Simulation summary

otherwise H-covered Si(001)-2×1, band of the wag of BH2 bonded to Ge and Si (mixed with the Ge-B stretch of BH2 bonded to Ge and Si; bend of SiH bonded to B and two Si; the lower in wavenumber of 2 such; one mode per cell) at the reacting site after the step BH3(g) → BH2* + H* (at the two atoms of one dimer (bare Si and bare Ge)), 2.4 nm² cell / rev-vdW-DF2 (remark: not checked against measurements; the product may have lower forms) / out-of-plane IR intensity per cell: 0.5 km/mol
α-cristobalite SiO2(101) with OSi(CH3)3 and OH surface densities of 2.4 and 2.4 nm⁻², respectively, band of the rock of CH3 bonded to Si (mixed with the antisymmetric Si-C stretch of CH3 bonded to Si; skeletal bend at Si bonded to three C and O; the 2nd highest in wavenumber of 3 such; 8 modes per cell), lateral cell size 1.6 nm² / r²SCAN+rVV10 (remark: not checked against measurements; one of several forms of this termination) / out-of-plane IR intensity per cell: 9.2 km/mol